Computed values

* the aqueous cleavage of the Si-F bond of Si(SiH3)3-F (a cluster model of silicon after a halogen's etch) by water, 3 further explicit waters, in pure water, associative path: PBE0-D3(BJ)/SMD//B3LYP-D4 (remark: this method missed its lab check) free energy of activation ΔG_act (25 °C, max. rise from reactants or any prior minimum) 73.5 kJ mol⁻¹, base-10 logarithm of the per-bond Eyring rate (s⁻¹) in neat water at 25 °C -0.1
* intermediate formed during Al–N scission of the AlN model cluster Al(OH)2(H2O)-NHAl(OH)2(H2O) by aqueous H3PO4, 3 further explicit waters, etchant at 1 mol/L, a path on which the metal first binds the new group; at this point: with the bond whole and a new group other than water on the metal: B3LYP-D4/C-PCM Al–N distance to the leaving group 1.931 Å
* amorphous InGaZnO4 of low density (5.24 g/cm³), In atom (bonded to 5 O; 3.74 Å from the defect) at an O vacancy holding one H (charge +1; as H on metal; the missing O was bonded to 1 In, 1 Ga and 1 Zn; nearest metals Ga at 1.5 Å, Zn at 2.4 Å, In at 3.3 Å, Zn at 3.4 Å and Zn at 3.4 Å): HSE06 on r2SCAN geometries (remark: such values missed their lab check, which had only other elements; a learned potential made the glass) ¹¹⁵In quadrupolar coupling constant C_Q 229 MHz
* amorphous GaZnO_x (Ga/Zn = 1/1), O atom (bonded to 2 Ga and 1 Zn; 1.93 Å from the defect) at interstitial H (charge -1; as a hydroxyl; nearest metals Zn at 2.5 Å, Ga at 2.6 Å, Zn at 2.6 Å, Zn at 2.6 Å and Zn at 2.6 Å): LAK on r2SCAN geometries (remark: such values missed their lab check; a learned potential made the glass; it may ionize in a larger cell; metals trap two of the electrons, and in HSE06 such forms are almost never as stable as charge +1; includes a lasting rearrangement of the glass) ¹⁷O C_Q 4.86 MHz
* amorphous In2O3, O atom (bonded to 4 In; 2.66 Å from the defect) at an O vacancy holding one H (charge +1; as H on metal; the missing O was bonded to 3 In; nearest metals In at 2.3 Å, In at 2.7 Å, In at 2.8 Å, In at 2.8 Å and In at 3.6 Å): r2SCAN meta-GGA (remark: such values missed their lab check; a learned potential made the glass) ¹⁷O C_Q 2.24 MHz, asymmetry η_Q of the quadrupole coupling tensor 0.70
* MoO2F2 + SiH2Cl2 → MoH(O)2F + SiHCl2F TS (ligand exchange, gas phase), on the S = 0 spin surface: ωB97X-D3(BJ) magnitude of ν_imag 87 cm⁻¹, d(Mo–Si) of the additional bond between the reactants 2.84 Å, Mayer bond order of the extra molybdenum–silicon bond connecting the two reactant fragments 0.24, d(Mo–Cl) of the additional bond between the reactants 3.13 Å, Mayer bond order of the extra molybdenum–chlorine bond connecting the two reactant fragments 0.15, Hirshfeld charge of the first reactant fragment -0.04 e
* atomic B adsorbed on Al/Sc-terminated Al3Sc(111): rev-vdW-DF2 (remark: the surface itself rearranges; an adsorbed atom has sunk below the surface) nearest surface Al distance from adsorbate B 2.12 Å, nearest surface Sc distance from adsorbate B 2.64 Å
* Si, defect pair of substitutional B and the Na interstitial (B_{Si}–Na_{i}), global-minimum configuration found for each charge state: HSE06 hybrid DFT minimum principal component of the elastic dipole tensor for q = 0 (positive = expansive) -3.0 eV, middle principal value of the elastic dipole tensor P_ij at q = 0 (positive = expands the crystal) -0.6 eV, P_1 in the 0 charge state (elastic dipole principal values ordered P_1 ≥ P_2 ≥ P_3, positive for dilatation of the crystal) -0.6 eV
* a free-standing (110) film of 4 cation layers cut from rutile (P42/mnm) TiO2, bare: one-shot HSE06 on r2SCAN+rVV10 orbitals and geometries (remark: not checked against measurements; one-shot gaps come out too wide in this compound; the k-mesh can miss a band edge) electron affinity measured from the bulk E_C to the mean of the two surface vacuum levels 4.34 eV
* amorphous HfO2 surface with an OH density of 6.7 nm⁻², reaction O-H* + HfCp2Cl2 → O-Hf(C5H5)2Cl* + HCl (HfCp2Cl2 = dichlorobis(cyclopentadienyl)hafnium) at a full inhibitor layer of acetic acid (bound by AcOH + OH* → C2H3O2* + H2O; 6.7 per nm²), less one molecule per cell,, 1.19 nm² supercell: ωB97M-V//r2SCAN+rVV10 (remark: not checked against measurements; a surface atom is drawn up, over an unknown barrier; one patch of a glass that a learned potential made) adsorbed-product state energy with respect to the isolated reactants -0.10 eV, reaction energy to the fully separated products, referenced to the separated reactants 0.15 eV
* gas-phase reaction AlMe2(NiPr2) → AlMe2(NHiPr) + propene: ωB97M-V//PBE0-D3(BJ) (remark: not checked against measurements) reaction enthalpy at 298 K 58.5 kJ mol⁻¹, Gibbs free energy of reaction at 298 K and 1 bar 0.0 kJ mol⁻¹, Gibbs free energy of reaction at 500 K and 1 bar -40 kJ mol⁻¹, Gibbs free energy of reaction at 700 K and 1 bar -78 kJ mol⁻¹
* dissociation of an isolated SbH2I molecule into SbH2 and I⁻ upon capture of a free electron: CCSD(T)//ωB97X-D3(BJ) (remark: not checked against measurements) thermochemical onset at 0 K -0.91 eV